Task: estimate the r2SCAN+rVV10 result for monoclinic Na$_2$NpGeTe$_4$ [#10].
Answer: distance between the nearest germanium and tellurium atoms 3.00 Å, distance between the nearest neptunium and tellurium atoms 3.01 Å and distance between the nearest sodium and tellurium atoms 3.20 Å

Task: estimate the r²SCAN result for C14 CaAl$_2$.
Answer: Al–Al nearest-neighbor distance 2.78 Å and distance between the nearest calcium and aluminum atoms 3.29 Å